First-principles data

Task: estimate the r²SCAN+rVV10 result for the point defect Cu_Pt (next to 4 Mn and 8 Pt) in YMnPt6 [P4/mmm, No. 123] (1 in 24).
Answer: N(E) within ~0.4 eV of E_F 0.663 states/eV per atom, near-E_F spin polarization 5.68 % and maximum atom-resolved spin moment 4.205 μB

Task: estimate the AM05 result for the (010) NaLiZnSe2 surface [C2/m, No. 12] (8.1 Å film).
Answer: VBM depth below vacuum 4.7 eV

Task: estimate the DFT-HSE06 result for the (010) Hg3ZnS4 surface [Cm, No. 8] (10.1 Å film).
Answer: electron affinity (EA) 4.5 eV

Q: What does mBEEF give for the point defect V_Nb^0 in Ca4HfNb3N8 [R-3m, No. 166] (32-atom cell)?
A: The N(E) within ~0.4 eV of E_F is 0.191 states/eV per atom.

Q: What does DFT-PBEsol give for the point defect Pt_Cu^0 (next to 3 Cu and 5 Pt) in Y2Pt5Cu5 [Pmmm, No. 47] (24-atom cell)?
A: The N(E) within ~0.4 eV of E_F is 0.435 states/eV per atom.

Q: What does r²SCAN+SOC give for the (110) NbIr4Al5 surface [P4/mmm, No. 123] (4.2 Å film)?
A: The work function Φ is 4.8 eV.

Q: What does rVV10 give for a freestanding sheet of PuI3 (plutonium triiodide) [Cmcm, No. 63] (1 layer) (remark: doubtful)?
A: The N(E) within ~0.2 eV of E_F is 1.357 states/eV per atom and the near-E_F spin polarization is 100 %.

Q: What does DFT-r2SCAN give for the point defect V_Ti^0 (site 3 of 3) in NbTi3O8 [Pmm2, No. 25] (24-atom cell)?
A: The N(E) within ~0.4 eV of E_F is 0.353 states/eV per atom.